When an otherwise bare GaP(110) slab with adsorbed acetic acid (non-dissociative adsorption, θ = 0.80 nm⁻²) is calculated with rev-vdW-DF2//r2SCAN+rVV10 (remark: the same calculation in r2SCAN+rVV10 missed its lab check), the adsorption energy (negative if bound) is -0.99 eV.